Calculated properties

Formula	System	Theory	Remark	Center of the conduction-band Zr d level relative to the valence band edge [eV]	Lower edge of the resonant Zr d level in the CB with respect to the VBM [eV]	Zr d-level top in the CB (relative to VBM) [eV]	Fractional occupation of the Zr d level in the conduction band [%]	Percentage zirconium character of the resonant Zr d level in the conduction band [%]
InGaZnO4 (R3m) with Zr on 11.1% of the Ga sites (1.4×10²¹ cm⁻³)	crystal with Ga and Zn in separate layers, periodic array of neutral dopants, at the undoped r2SCAN lattice, no spin-orbit coupling	TASK on r2SCAN geometries	not checked against measurements	5.58	5.25	5.95	0.0	61
SnO$_{2}$ (tetragonal, P42/mnm) with 3.12% Zr occupancy of the Sn site (8.6×10²⁰ cm⁻³)	periodic neutral impurities, r2SCAN lattice of the undoped host, spin-orbit coupling neglected	DFT (r2SCAN)	not checked against measurements	4.46	4.31	4.90	0.0	53